Relaxed structures from a DFT study of these cases:
- a 2-atom Ti cluster on α-cristobalite SiO2(101) with 2.4 OSiMe3 and 2.4 OH per nm²
- a single Ti adatom on α-cristobalite SiO2(101) with 2.4 OSiMe3 and 2.4 OH per nm²
- a 3-atom Ti cluster on α-cristobalite SiO2(101) with 2.4 OSiMe3 and 2.4 OH per nm²
- a 4-atom Ti cluster on α-cristobalite SiO2(101) with 2.4 OSiMe3 and 2.4 OH per nm²
- a 5-atom Ti cluster on α-cristobalite SiO2(101) with 2.4 OSiMe3 and 2.4 OH per nm²
- a 6-atom Ti cluster on α-cristobalite SiO2(101) with 2.4 OSiMe3 and 2.4 OH per nm²

They can include metastable forms and reference structures, such as a clean host or a free molecule. Learned potentials proposed many of the starting structures, and made any amorphous part.

A slab (C12H48O64Si36Ti3, net moment 4 μB), relaxed in r2SCAN+rVV10 with the first 40 atoms held:
163
Lattice="12.8567 0 0 -2.0524 12.6918 0 0 0 30.6" pbc="T T F"
H 7.08 2.814 2
H 3.353 5.987 2
H -0.375 9.16 2
H 8.755 12.333 2
H 1.73 0.184 2.474
H 10.859 3.357 2.474
H 7.132 6.53 2.474
H 3.405 9.703 2.474
O 5.86 1.102 3.332
O 2.133 4.275 3.332
O 11.262 7.448 3.332
O 7.535 10.621 3.332
Si 6.589 2.542 3.355
Si 2.862 5.715 3.355
Si -0.866 8.888 3.355
Si 8.264 12.061 3.355
Si 2.254 0.294 3.843
O 9.266 0.518 3.774
Si 11.383 3.467 3.843
O 5.539 3.691 3.774
Si 7.656 6.64 3.843
O 1.812 6.864 3.774
Si 3.929 9.813 3.843
O 10.942 10.037 3.774
O 0 2.816 3.898
O 9.129 5.989 3.898
O 5.402 9.162 3.898
O 1.675 12.335 3.898
Si 5.232 0.017 4.345
O 2.383 1.84 4.29
Si 1.505 3.19 4.345
O 11.512 5.013 4.29
Si 10.634 6.363 4.345
O 7.785 8.186 4.29
Si 6.907 9.536 4.345
O 4.058 11.358 4.29
O 7.806 2.577 4.414
O 4.078 5.75 4.414
O 0.351 8.923 4.414
O 9.48 12.096 4.414
Si 9.101 1.725 4.83
Si 5.377 4.892 4.848
Si 1.648 8.068 4.84
O 10.412 2.667 4.868
O 6.682 5.845 4.864
O 2.957 9.014 4.864
Si 10.781 11.232 4.856
O -0.778 12.195 4.865
O 5.249 0.619 5.845
O 1.557 3.842 5.829
O 10.671 6.991 5.835
O 6.934 10.151 5.845
O 8.848 1.134 6.304
O 5.194 4.292 6.335
O 1.418 7.472 6.316
O 10.618 10.624 6.346
O 0.484 1.899 7.154
O 9.584 5.075 7.229
Si 4.83 0.177 7.345
Si 1.126 3.381 7.313
Si 10.244 6.552 7.329
O 5.862 8.225 7.25
Si 6.498 9.707 7.337
O 2.136 11.389 7.29
O 11.077 0.594 7.593
Si 9.576 1.167 7.733
O 3.625 6.902 7.65
O 7.365 3.757 7.782
Si 5.854 4.324 7.809
Si 2.132 7.508 7.76
Si -1.609 10.67 7.842
O 3.733 1.212 7.921
O 0.005 4.365 7.933
O 9.154 7.58 7.925
O -0.104 10.102 7.882
O 5.393 10.725 7.937
Si 12.555 0.896 8.134
O 6.132 0.257 8.298
O 9.694 2.669 8.33
O 2.377 3.397 8.325
Si 8.872 4.066 8.276
O 11.527 6.571 8.305
Si 5.086 7.222 8.259
O 7.757 9.757 8.338
O -1.549 12.221 8.334
O 5.911 5.837 8.391
O 2.225 9.004 8.357
Si 1.412 10.413 8.374
O 8.743 0.233 8.732
O 1.276 6.571 8.748
O 4.97 3.397 8.783
Si -0.081 5.702 8.848
O 10.327 9.781 8.821
Si 5.319 12.069 8.835
Si 3.619 2.511 8.869
Si 8.99 8.874 8.894
O 12.491 1.616 9.627
H 11.843 2.326 9.743
O 8.956 4.654 9.781
O 5.011 7.842 9.757
O 1.536 11.062 9.838
H 4.573 8.692 9.869
H 8.456 5.447 9.995
O 3.35 2.077 10.397
O -0.269 5.304 10.395
O 8.702 8.371 10.386
H 0.767 11.364 10.383
O 5.15 11.707 10.392
H 7.756 2.089 10.542
H -0.218 8.411 10.479
H 6.031 1.847 10.832
H 3.634 5.115 10.905
H 10.962 7.994 10.854
H 6.765 6.066 11.108
C -0.877 7.977 11.237
C 7.023 1.736 11.273
H 6.394 9.933 11.336
H 5.141 4.325 11.368
H 9.858 0.248 11.481
Ti 0.472 0.785 11.486
H 0.79 3.306 11.553
H 2.094 6.978 11.607
C 4.105 4.493 11.671
Si -0.271 6.293 11.745
Si 5.34 12.663 11.739
Si 3.268 2.844 11.876
C 7.426 6.315 11.944
Si 7.985 8.091 11.857
H 8.233 5.584 12.005
H 7.093 2.403 12.136
H -0.832 8.643 12.108
H 5.582 8.577 12.107
C 6.494 9.175 12.112
C 7.137 12.652 12.313
C 1.463 2.981 12.355
C 1.445 6.594 12.399
Ti -1.376 11.342 12.407
H 4.121 5.066 12.601
H 10.474 5.354 12.597
H 7.439 11.672 12.702
H 3.205 11.899 12.661
H 1.931 5.729 12.843
H 6.824 6.198 12.85
H 1.041 2.107 12.935
Ti 11.7 0.084 13.023
C 11.495 5.435 12.979
C 4.234 11.929 13.029
H 9.269 0.711 13.113
H 5.143 1.797 13.15
H 1.376 3.749 13.13
H 6.56 9.678 13.079
C 4.061 1.862 13.229
H 11.848 4.417 13.164
H 1.381 7.371 13.167
H 10.075 7.778 13.197
C 9.209 8.437 13.213
H 9.555 9.48 13.154
H 4.539 10.902 13.237
H 3.641 0.854 13.268
H 11.462 5.958 13.937
H 4.246 12.485 13.967
H 3.822 2.348 14.181
H 8.713 8.32 14.181

A slab (C12H48O64Si36Ti3, net moment 6 μB), relaxed in r2SCAN+rVV10 with the first 40 atoms held:
163
Lattice="12.8567 0 0 -2.0524 12.6918 0 0 0 30.6" pbc="T T F"
H 7.08 2.814 2
H 3.353 5.987 2
H -0.375 9.16 2
H 8.755 12.333 2
H 1.73 0.184 2.474
H 10.859 3.357 2.474
H 7.132 6.53 2.474
H 3.405 9.703 2.474
O 5.86 1.102 3.332
O 2.133 4.275 3.332
O 11.262 7.448 3.332
O 7.535 10.621 3.332
Si 6.589 2.542 3.355
Si 2.862 5.715 3.355
Si -0.866 8.888 3.355
Si 8.264 12.061 3.355
Si 2.254 0.294 3.843
O 9.266 0.518 3.774
Si 11.383 3.467 3.843
O 5.539 3.691 3.774
Si 7.656 6.64 3.843
O 1.812 6.864 3.774
Si 3.929 9.813 3.843
O 10.942 10.037 3.774
O 0 2.816 3.898
O 9.129 5.989 3.898
O 5.402 9.162 3.898
O 1.675 12.335 3.898
Si 5.232 0.017 4.345
O 2.383 1.84 4.29
Si 1.505 3.19 4.345
O 11.512 5.013 4.29
Si 10.634 6.363 4.345
O 7.785 8.186 4.29
Si 6.907 9.536 4.345
O 4.058 11.358 4.29
O 7.806 2.577 4.414
O 4.078 5.75 4.414
O 0.351 8.923 4.414
O 9.48 12.096 4.414
Si 9.102 1.723 4.832
Si 5.376 4.892 4.847
Si 1.648 8.068 4.839
O 10.412 2.668 4.869
O 6.682 5.845 4.866
O 2.957 9.014 4.865
Si 10.78 11.23 4.855
O -0.778 12.194 4.866
O 5.244 0.616 5.847
O 1.558 3.85 5.827
O 10.671 6.995 5.833
O 6.942 10.153 5.845
O 8.86 1.128 6.307
O 5.192 4.295 6.335
O 1.416 7.474 6.317
O 10.609 10.61 6.339
O 0.448 1.927 7.134
O 9.56 5.098 7.228
O 5.839 8.246 7.244
Si 4.811 0.194 7.349
Si 1.107 3.4 7.309
Si 10.228 6.572 7.326
Si 6.489 9.723 7.336
O 2.104 11.412 7.312
O 11.071 0.593 7.637
Si 9.573 1.179 7.746
O 3.616 6.902 7.658
O 7.355 3.763 7.795
Si 5.847 4.34 7.812
Si 2.127 7.52 7.763
Si -1.613 10.67 7.832
O 3.723 1.245 7.911
O -0.007 4.397 7.921
O 9.139 7.611 7.905
O -0.114 10.083 7.871
O 5.386 10.757 7.912
Si 12.564 0.904 8.131
O 6.112 0.275 8.306
O 9.694 2.689 8.315
O 2.349 3.408 8.335
Si 8.865 4.081 8.278
O 11.506 6.596 8.31
Si 5.078 7.237 8.257
O 2.235 9.021 8.346
O -1.525 12.232 8.281
O 5.914 5.859 8.378
O 7.735 9.767 8.355
Si 1.393 10.413 8.385
O 8.719 0.264 8.748
O 4.948 3.432 8.791
Si -0.098 5.728 8.846
O 1.257 6.6 8.756
O 10.313 9.803 8.824
Si 5.303 12.085 8.832
Si 3.604 2.535 8.871
Si 8.98 8.889 8.897
O 12.577 1.604 9.633
H 11.979 2.347 9.787
O 8.96 4.662 9.786
O 5.005 7.856 9.755
H 4.568 8.706 9.87
O 1.488 11.012 9.872
H 8.464 5.455 10.006
O 3.352 2.086 10.399
O -0.292 5.326 10.392
O 8.708 8.362 10.386
H 0.722 11.425 10.355
O 5.125 11.695 10.382
H 7.685 2.064 10.569
H -0.202 8.457 10.569
H 5.958 1.814 10.835
H 10.971 8.046 10.927
H 3.703 5.112 10.983
H 6.707 6.06 11.008
C 6.943 1.707 11.29
C -0.869 8.003 11.309
H 6.423 9.945 11.337
Ti 0.622 0.613 11.409
H 5.182 4.272 11.447
H 9.761 0.197 11.499
H 0.806 3.299 11.56
H 2.084 6.987 11.601
C 4.146 4.457 11.738
Si 5.259 12.631 11.747
Si -0.273 6.294 11.756
Si 7.957 8.05 11.836
Si 3.273 2.822 11.895
C 7.343 6.291 11.867
H 8.125 5.537 11.964
H 5.568 8.601 12.083
C 6.496 9.173 12.102
H 6.998 2.371 12.156
H -0.82 8.626 12.213
Ti -1.465 11.323 12.268
C 1.469 2.962 12.362
C 1.456 6.561 12.388
C 7.049 12.639 12.351
H 10.482 5.324 12.603
H 3.12 11.817 12.614
H 4.16 5.002 12.685
H 6.703 6.192 12.749
H 1.948 5.668 12.764
H 7.344 11.668 12.767
Ti 11.6 0.008 12.928
H 1.054 2.059 12.884
C 11.503 5.407 12.982
C 4.142 11.85 12.998
H 9.189 0.73 13.119
H 11.87 4.39 13.144
H 6.572 9.657 13.078
H 3.591 0.795 13.242
H 5.113 1.709 13.174
C 4.032 1.795 13.235
H 1.377 3.704 13.161
H 1.418 7.29 13.203
H 10.016 7.622 13.187
C 9.156 8.288 13.233
H 4.464 10.822 13.175
H 9.521 9.323 13.27
H 11.47 5.91 13.95
H 4.132 12.374 13.955
H 3.785 2.263 14.193
H 8.635 8.096 14.176

A slab (C12H48O64Si36Ti3, net moment 2 μB), relaxed in r2SCAN+rVV10 with the first 40 atoms held:
163
Lattice="12.8567 0 0 -2.0524 12.6918 0 0 0 30.6" pbc="T T F"
H 7.08 2.814 2
H 3.353 5.987 2
H -0.375 9.16 2
H 8.755 12.333 2
H 1.73 0.184 2.474
H 10.859 3.357 2.474
H 7.132 6.53 2.474
H 3.405 9.703 2.474
O 5.86 1.102 3.332
O 2.133 4.275 3.332
O 11.262 7.448 3.332
O 7.535 10.621 3.332
Si 6.589 2.542 3.355
Si 2.862 5.715 3.355
Si -0.866 8.888 3.355
Si 8.264 12.061 3.355
Si 2.254 0.294 3.843
O 9.266 0.518 3.774
Si 11.383 3.467 3.843
O 5.539 3.691 3.774
Si 7.656 6.64 3.843
O 1.812 6.864 3.774
Si 3.929 9.813 3.843
O 10.942 10.037 3.774
O 0 2.816 3.898
O 9.129 5.989 3.898
O 5.402 9.162 3.898
O 1.675 12.335 3.898
Si 5.232 0.017 4.345
O 2.383 1.84 4.29
Si 1.505 3.19 4.345
O 11.512 5.013 4.29
Si 10.634 6.363 4.345
O 7.785 8.186 4.29
Si 6.907 9.536 4.345
O 4.058 11.358 4.29
O 7.806 2.577 4.414
O 4.078 5.75 4.414
O 0.351 8.923 4.414
O 9.48 12.096 4.414
Si 9.107 1.723 4.837
Si 5.373 4.888 4.842
Si 1.658 8.075 4.831
Si 10.768 11.239 4.837
O 10.41 2.675 4.865
O 6.681 5.837 4.864
O 2.952 9.035 4.861
O -0.775 12.183 4.866
O 1.458 3.822 5.841
O 10.706 6.974 5.849
O 6.965 10.152 5.848
O 5.3 0.548 5.883
O 8.933 1.122 6.32
O 5.146 4.227 6.293
O 1.53 7.483 6.315
O 10.47 10.655 6.313
O 9.755 4.971 7.218
O 0.703 1.763 7.278
Si 10.398 6.447 7.348
O 6.162 8.143 7.293
O -0.061 10.184 7.344
Si 4.983 0.081 7.403
Si 1.238 3.288 7.351
Si 6.712 9.649 7.371
O 2.313 11.274 7.38
O 7.448 3.703 7.487
O 11.212 0.646 7.611
Si 9.689 1.152 7.743
Si 5.937 4.243 7.701
O 3.819 7.154 7.707
Si -1.576 10.621 7.699
Si 2.253 7.452 7.754
O 3.874 1.067 8.03
O 2.644 3.39 8.118
O 9.311 7.403 8.064
O 5.622 10.608 8.089
Si 8.874 4.016 8.185
O 0.126 4.128 8.197
O 11.743 6.438 8.248
O 8.072 9.725 8.246
Si 1.296 10.343 8.199
Si 12.675 0.84 8.271
O 6.001 5.736 8.275
Si 5.326 7.219 8.345
O 6.292 0.126 8.353
O 9.688 2.636 8.389
O -1.532 12.08 8.416
O 1.912 8.871 8.499
O 1.533 6.279 8.564
O 8.898 0.163 8.725
O 5.182 3.261 8.741
O 10.628 9.58 8.738
Si 3.768 2.478 8.822
Si 0.114 5.602 8.891
Si 9.217 8.789 8.897
Si 5.501 11.979 8.916
O 8.68 4.675 9.656
H 8.152 5.48 9.68
O 0.861 10.846 9.704
O 12.618 1.452 9.772
O 5.435 7.717 9.833
H 0.168 11.51 9.807
H 12.421 2.39 9.855
H 3.294 10.443 9.995
O 3.332 2.207 10.332
O 8.933 8.488 10.436
O 0.021 5.556 10.498
O 5.473 11.804 10.552
H 8.706 12.561 10.572
H 2.898 6.148 10.698
H -0.728 8.41 10.675
H 8.564 2.07 10.805
Ti 2.069 9.243 10.83
H 8.332 10.905 11.073
H 5.653 0.627 11.305
C 2.504 6.895 11.41
Ti 4.332 8.042 11.393
C 8.271 11.955 11.366
H 10.591 6.189 11.505
C -0.275 8.167 11.642
H 5.591 3.74 11.703
Si 0.703 6.558 11.669
Ti 3.972 10.552 11.701
Si 6.524 12.457 11.717
C 8.398 1.612 11.782
Si 3.78 2.076 11.911
H 6.666 6.888 11.93
H 2.216 12.338 11.881
H 9.053 5.5 11.984
Si 8.883 7.964 12.002
H 0.279 9.049 12.027
C 4.857 0.56 12.051
H 7.42 1.931 12.148
C 9.744 6.321 12.178
H 4.11 4.493 12.305
H 6.524 8.635 12.28
H 8.89 12.093 12.256
C 4.74 3.602 12.376
H 2.963 6.63 12.401
H -1.088 8.083 12.363
H 9.153 2.023 12.459
C 7.106 7.721 12.484
H 2.279 10.193 12.457
H 1.714 0.946 12.633
H 10.39 9.87 12.627
H 1.52 2.697 12.66
C 2.213 1.884 12.888
H 5.299 0.505 13.049
C 9.604 9.288 13.11
H 10.105 6.209 13.204
C 0.426 5.715 13.306
C 5.929 11.678 13.315
H 5.121 3.546 13.399
H 1.076 4.843 13.409
H -0.606 5.39 13.439
H 8.821 9.983 13.421
H 6.129 10.602 13.361
H 4.863 11.833 13.549
H 7.011 7.507 13.552
H 2.398 1.886 13.964
H 10.022 8.843 14.017
H 0.677 6.406 14.115
H 6.456 12.135 14.159

A slab (C12H48O64Si36Ti3, net moment 4 μB), relaxed in r2SCAN+rVV10 with the first 40 atoms held:
163
Lattice="12.8567 0 0 -2.0524 12.6918 0 0 0 30.6" pbc="T T F"
H 7.08 2.814 2
H 3.353 5.987 2
H -0.375 9.16 2
H 8.755 12.333 2
H 1.73 0.184 2.474
H 10.859 3.357 2.474
H 7.132 6.53 2.474
H 3.405 9.703 2.474
O 5.86 1.102 3.332
O 2.133 4.275 3.332
O 11.262 7.448 3.332
O 7.535 10.621 3.332
Si 6.589 2.542 3.355
Si 2.862 5.715 3.355
Si -0.866 8.888 3.355
Si 8.264 12.061 3.355
Si 2.254 0.294 3.843
O 9.266 0.518 3.774
Si 11.383 3.467 3.843
O 5.539 3.691 3.774
Si 7.656 6.64 3.843
O 1.812 6.864 3.774
Si 3.929 9.813 3.843
O 10.942 10.037 3.774
O 0 2.816 3.898
O 9.129 5.989 3.898
O 5.402 9.162 3.898
O 1.675 12.335 3.898
Si 5.232 0.017 4.345
O 2.383 1.84 4.29
Si 1.505 3.19 4.345
O 11.512 5.013 4.29
Si 10.634 6.363 4.345
O 7.785 8.186 4.29
Si 6.907 9.536 4.345
O 4.058 11.358 4.29
O 7.806 2.577 4.414
O 4.078 5.75 4.414
O 0.351 8.923 4.414
O 9.48 12.096 4.414
Si 9.104 1.722 4.831
Si 5.379 4.892 4.848
Si 1.647 8.068 4.841
Si 10.777 11.231 4.846
O 10.409 2.673 4.865
O 6.68 5.851 4.863
O 2.956 9.015 4.864
O -0.78 12.193 4.868
O 5.264 0.636 5.834
O 1.55 3.799 5.843
O 10.662 7.01 5.833
O 6.927 10.187 5.832
O 8.891 1.104 6.298
O 5.223 4.299 6.341
O 1.419 7.485 6.324
O 10.594 10.575 6.316
Si 4.813 0.295 7.349
O 9.564 5.159 7.276
Si 10.23 6.626 7.341
O 5.785 8.343 7.255
Si 6.461 9.805 7.331
O 0.409 2.035 7.416
Si 1.118 3.483 7.364
O 2.079 11.526 7.355
O 11.102 0.559 7.659
Si 9.618 1.193 7.73
O 3.6 6.925 7.68
O 3.756 1.408 7.838
O 7.38 3.811 7.847
Si 5.879 4.405 7.816
Si 2.13 7.589 7.769
O -0.081 10.057 7.789
Si -1.556 10.696 7.763
O 0.037 4.572 7.857
O 9.139 7.679 7.918
O 5.394 10.856 7.933
O 9.759 2.722 8.226
O -1.436 12.249 8.17
O 6.105 0.368 8.315
Si 12.562 0.871 8.268
Si 8.908 4.091 8.3
O 5.955 5.948 8.313
O 11.494 6.697 8.338
Si 5.063 7.293 8.252
O 2.296 9.109 8.288
O 7.737 9.832 8.325
O 2.378 3.553 8.363
Si 1.391 10.463 8.368
O 8.721 0.355 8.76
O 4.968 3.559 8.832
O 1.231 6.763 8.817
O 10.373 9.857 8.825
Si 3.63 2.648 8.866
Si -0.092 5.836 8.852
Si 8.985 8.981 8.86
Si 5.299 12.189 8.853
O 9.049 4.599 9.831
O 4.999 7.887 9.764
O 12.424 1.334 9.854
H 4.455 8.669 9.906
O 1.366 11.04 9.862
H 12.434 2.28 10.062
H 8.383 5.193 10.189
O 3.397 2.131 10.359
O -0.28 5.334 10.367
O 8.841 8.618 10.431
H 0.522 11.138 10.383
O 5.125 11.841 10.414
H 7.545 2.286 10.501
H 6.871 6.249 10.479
H -0.355 8.36 10.616
H 10.854 7.722 10.863
H 5.929 1.832 11.039
Ti 10.617 10.311 11.134
H 6.181 9.836 11.155
H 9.804 1.107 11.279
C 6.981 1.844 11.326
H 3.796 5.064 11.317
C -1.031 7.874 11.33
H 7.854 11.986 11.323
H 0.934 3.578 11.47
C 7.179 6.454 11.507
Ti 9.927 12.628 11.536
Si 7.595 0.128 11.703
H 2.015 6.927 11.737
C 9.478 0.206 11.816
H 5.224 4.13 11.76
Si -0.336 6.206 11.793
Si 7.908 8.151 11.764
Si 3.219 2.714 11.904
H 7.847 5.673 11.883
C 4.176 4.31 12.012
H 6.261 6.383 12.096
C 6.61 9.426 12.067
H 0.917 1.949 12.21
H 7.097 2.504 12.191
C 1.405 2.938 12.219
H -1.103 8.527 12.224
H 10.425 5.111 12.474
C 1.358 6.492 12.494
H 7.062 10.244 12.63
H 3.648 0.44 12.726
H 5.797 9.004 12.665
Ti -1.221 11.562 12.828
H 9.833 0.256 12.856
C 11.416 5.229 12.92
H 1.831 5.591 12.881
H 4.139 4.736 13.018
C 3.875 1.447 13.093
H 11.825 4.226 13.07
H 3.726 11.863 13.056
H 4.952 1.518 13.239
H 1.222 3.37 13.206
H 9.754 7.277 13.198
C 9.022 8.082 13.242
C 4.773 12.115 13.236
H 1.28 7.215 13.312
H 9.553 9.033 13.4
H 5.282 11.216 13.578
H 11.304 5.694 13.902
H 6.857 0.154 14.048
H 3.395 1.555 14.069
H 8.395 7.913 14.124

A slab (C12H48O64Si36Ti3, net moment 2 μB), relaxed in r2SCAN+rVV10 with the first 40 atoms held:
163
Lattice="12.8567 0 0 -2.0524 12.6918 0 0 0 30.6" pbc="T T F"
H 7.08 2.814 2
H 3.353 5.987 2
H -0.375 9.16 2
H 8.755 12.333 2
H 1.73 0.184 2.474
H 10.859 3.357 2.474
H 7.132 6.53 2.474
H 3.405 9.703 2.474
O 5.86 1.102 3.332
O 2.133 4.275 3.332
O 11.262 7.448 3.332
O 7.535 10.621 3.332
Si 6.589 2.542 3.355
Si 2.862 5.715 3.355
Si -0.866 8.888 3.355
Si 8.264 12.061 3.355
Si 2.254 0.294 3.843
O 9.266 0.518 3.774
Si 11.383 3.467 3.843
O 5.539 3.691 3.774
Si 7.656 6.64 3.843
O 1.812 6.864 3.774
Si 3.929 9.813 3.843
O 10.942 10.037 3.774
O 0 2.816 3.898
O 9.129 5.989 3.898
O 5.402 9.162 3.898
O 1.675 12.335 3.898
Si 5.232 0.017 4.345
O 2.383 1.84 4.29
Si 1.505 3.19 4.345
O 11.512 5.013 4.29
Si 10.634 6.363 4.345
O 7.785 8.186 4.29
Si 6.907 9.536 4.345
O 4.058 11.358 4.29
O 7.806 2.577 4.414
O 4.078 5.75 4.414
O 0.351 8.923 4.414
O 9.48 12.096 4.414
Si 9.096 1.722 4.819
Si 1.644 8.069 4.845
Si 10.777 11.239 4.848
O 10.411 2.659 4.867
Si 5.4 4.888 4.871
O 6.67 5.875 4.86
O 2.957 9.013 4.868
O -0.773 12.195 4.865
O 5.311 0.663 5.824
O 10.595 7.07 5.783
O 6.967 10.149 5.842
O 1.452 3.758 5.874
O 8.778 1.082 6.264
O 1.405 7.512 6.342
O 10.588 10.652 6.335
O 5.435 4.285 6.392
O 9.557 5.105 7.165
Si 4.878 0.278 7.324
Si 10.154 6.607 7.263
O 5.795 8.315 7.295
Si 6.511 9.761 7.337
O 2.148 11.504 7.27
O 11.081 0.487 7.4
Si 1.067 3.438 7.422
O 0.405 1.981 7.55
Si 9.621 1.13 7.621
O 3.569 6.964 7.703
Si 2.091 7.597 7.799
O -0.1 10.192 7.773
Si -1.626 10.729 7.814
O 3.789 1.342 7.852
Si 5.99 4.412 7.926
O 9.056 7.627 7.87
O 5.435 10.853 7.853
O 0.041 4.538 8.029
O 11.509 6.787 8.129
O 9.792 2.644 8.17
O 6.153 0.338 8.322
O 2.427 3.545 8.301
Si 5.032 7.308 8.306
Si 1.39 10.508 8.296
Si 12.37 0.872 8.351
O 7.484 3.921 8.379
O 5.871 5.944 8.434
O 2.216 9.117 8.36
O 7.747 9.812 8.372
O -1.602 12.228 8.417
Si 9.27 4.256 8.582
O 8.773 0.341 8.773
Si 3.642 2.625 8.821
O 5.009 3.494 8.847
Si -0.197 5.92 8.82
O 1.191 6.757 8.846
O 10.361 9.767 8.77
Si 5.359 12.137 8.819
Si 9 8.901 8.859
O 11.809 1.345 9.76
O 4.905 7.928 9.8
O 1.402 11.145 9.797
H 4.49 8.792 9.89
H 0.943 11.985 9.907
O 3.352 2.076 10.312
Ti 10.282 2.482 10.284
O 5.157 11.656 10.343
O -0.655 5.786 10.393
O 8.807 8.451 10.393
H 7.177 1.733 10.466
Ti 7.794 3.91 10.641
H 0.126 8.838 10.641
Ti 10.089 4.792 10.811
H 8.561 11.55 10.845
H 5.456 1.597 10.853
H 11.255 8.644 10.928
H 11.455 3.534 11.049
H 0.889 3.829 11.094
H 3.892 5.024 11.167
H 8.357 5.552 11.237
C 6.455 1.502 11.267
H 10.146 10.959 11.317
H 2.172 6.806 11.428
C -0.616 8.486 11.363
H 6.038 9.729 11.413
H 0.66 2.17 11.587
C 9.095 10.988 11.617
O 9.083 3.048 11.681
Si 3.019 2.764 11.79
C 1.201 3.089 11.832
Si -0.269 6.708 11.751
Si 8.443 9.251 11.806
Si 4.843 12.44 11.772
H 5.146 4.007 11.877
C 4.09 4.29 11.951
H 6.308 8.079 11.963
H 2.594 11.438 11.998
H 6.591 2.18 12.115
C 6.615 9.118 12.104
H -0.519 9.118 12.249
C 1.506 6.568 12.261
H 9.211 0.393 12.361
H 9.031 11.556 12.547
H 1.767 5.585 12.643
C 3.5 11.469 12.605
H 3.853 10.441 12.729
H 0.858 3.425 12.814
H 10.398 5.961 12.794
H 2.964 0.577 12.946
H 3.96 4.79 12.913
C 6.335 12.578 12.866
C 11.475 5.898 13.021
C 3.439 1.543 13.129
H 11.753 4.846 13.132
H 1.699 7.301 13.05
H 6.364 9.41 13.126
H 4.511 1.377 13.238
H 10.329 8.41 13.24
H 6.689 11.617 13.235
C 9.242 8.434 13.276
H 8.868 7.416 13.406
H 3.252 11.856 13.595
H 8.121 0.507 13.727
H 11.562 6.37 14.001
H 3.064 1.916 14.086
H 8.953 9.003 14.165

A slab (C12H48O64Si36Ti3), relaxed in r2SCAN+rVV10 with the first 40 atoms held:
163
Lattice="12.8567 0 0 -2.0524 12.6918 0 0 0 30.6" pbc="T T F"
H 7.08 2.814 2
H 3.353 5.987 2
H -0.375 9.16 2
H 8.755 12.333 2
H 1.73 0.184 2.474
H 10.859 3.357 2.474
H 7.132 6.53 2.474
H 3.405 9.703 2.474
O 5.86 1.102 3.332
O 2.133 4.275 3.332
O 11.262 7.448 3.332
O 7.535 10.621 3.332
Si 6.589 2.542 3.355
Si 2.862 5.715 3.355
Si -0.866 8.888 3.355
Si 8.264 12.061 3.355
Si 2.254 0.294 3.843
O 9.266 0.518 3.774
Si 11.383 3.467 3.843
O 5.539 3.691 3.774
Si 7.656 6.64 3.843
O 1.812 6.864 3.774
Si 3.929 9.813 3.843
O 10.942 10.037 3.774
O 0 2.816 3.898
O 9.129 5.989 3.898
O 5.402 9.162 3.898
O 1.675 12.335 3.898
Si 5.232 0.017 4.345
O 2.383 1.84 4.29
Si 1.505 3.19 4.345
O 11.512 5.013 4.29
Si 10.634 6.363 4.345
O 7.785 8.186 4.29
Si 6.907 9.536 4.345
O 4.058 11.358 4.29
O 7.806 2.577 4.414
O 4.078 5.75 4.414
O 0.351 8.923 4.414
O 9.48 12.096 4.414
Si 9.097 1.72 4.826
Si 1.654 8.068 4.831
Si 10.781 11.241 4.845
O 10.413 2.653 4.857
Si 5.393 4.885 4.868
O 6.668 5.871 4.857
O 2.952 9.026 4.864
O -0.776 12.199 4.865
O 5.254 0.693 5.81
O 10.611 6.998 5.83
O 6.927 10.163 5.84
O 1.479 3.808 5.853
O 8.817 1.046 6.26
O 1.484 7.443 6.303
O 10.615 10.669 6.347
O 5.355 4.265 6.366
O 1.78 11.75 7.242
Si 4.613 0.472 7.266
Si 10.004 6.765 7.312
Si 6.348 9.972 7.332
O 0.091 2.219 7.4
Si 0.909 3.619 7.355
O 9.222 5.379 7.421
O 5.551 8.57 7.39
Si 9.457 1.373 7.696
O 3.619 1.674 7.654
O 9.02 8.006 7.701
O 5.367 11.209 7.695
O 10.854 0.524 7.83
O -0.056 4.839 7.801
Si 2.061 7.72 7.781
Si -1.686 10.889 7.848
O 9.817 2.904 7.914
Si 5.881 4.479 7.903
O 3.504 7.037 8.006
O -0.227 10.237 8.042
O 2.223 9.299 8.063
O 5.943 6.077 8.18
O -1.585 12.461 8.233
Si 12.32 1.029 8.281
O 7.303 3.814 8.324
Si 1.319 10.616 8.299
O 5.79 0.471 8.373
O 2.115 3.622 8.431
O 11.248 6.906 8.357
Si 5.037 7.393 8.377
O 7.541 10.015 8.427
Si 8.957 4.348 8.741
O 8.349 0.808 8.795
Si 3.461 2.803 8.809
O 4.737 3.793 8.842
Si -0.299 6.085 8.797
O 0.995 7.062 8.792
Si 8.871 9.175 8.8
Si 5.095 12.384 8.761
O 10.149 10.156 8.856
H 8.305 6.596 9.668
O 12.08 1.556 9.836
O 1.476 11.134 9.826
O 8.428 5.677 9.942
O 5.097 7.89 9.929
O 3.263 2.112 10.244
Ti 10.291 2.877 10.201
H 2.368 11.3 10.15
O 4.861 11.807 10.247
H -0.069 2.029 10.302
Ti 7.71 2.653 10.336
H 2.75 6.034 10.262
O 8.689 8.536 10.278
O -0.467 5.771 10.411
H 5.913 7.712 10.405
Ti 10.269 5.064 10.802
H 0.039 8.557 10.916
H 7.566 11.043 11.024
H 2.339 4.52 11.065
H 9.787 0.098 11.234
C 2.348 5.604 11.177
H 1.681 8.503 11.512
Si 0.665 6.248 11.607
H 9.831 11.114 11.552
H 6.311 1.619 11.736
C 0.673 8.119 11.69
H 11.185 10 11.703
C 7.306 11.88 11.674
Si 5.467 12.084 11.769
Si 3.109 1.938 11.877
H 0.795 2.959 11.927
H 10.979 7.133 11.925
Si 9.091 8.738 11.877
H 4.645 0.012 11.954
H 3.037 5.849 11.989
H 0.915 12.16 11.983
H 0.76 1.188 12.053
H 4.791 3.769 12.063
C 10.186 10.232 12.081
H 8.092 1.808 12.193
C 7.165 1.165 12.276
C 1.31 2.087 12.346
C 3.655 0.229 12.355
H 6.734 9.355 12.394
H 4.582 9.865 12.389
C 10.08 7.294 12.524
H 9.5 6.367 12.638
H 0.335 8.494 12.658
H 7.769 11.729 12.65
C 4.159 3.214 12.762
H 7.105 7.685 12.831
C 7.493 8.709 12.826
C 4.623 10.843 12.875
H -0.694 4.688 12.996
H 10.286 10.487 13.141
H 3.599 11.139 13.105
C 0.058 5.466 13.193
H 6.893 1.249 13.334
H 3.543 3.941 13.294
H 3.713 0.147 13.444
H 1.207 2.17 13.432
H 4.813 2.739 13.496
H 10.433 7.548 13.53
H 0.888 4.98 13.711
H 5.156 10.729 13.822
H -0.379 6.195 13.877
H 7.632 9.006 13.869
